Calculated properties

compound  case  theory  remark  spin-up minus spin-down electron count in the atom's Voronoi cell [electrons]
c-Si  Se_Si-Zn_Si complex, charge +1, spin 1/2, about Cs symmetry, nucleus: Si with 4 Si at 2.36 to 2.37 Å, 3.82 Å from the atom with the most spin, mean of 2 alike  r2SCAN on HSE06 geometries  probably depends on the cell's size  0.026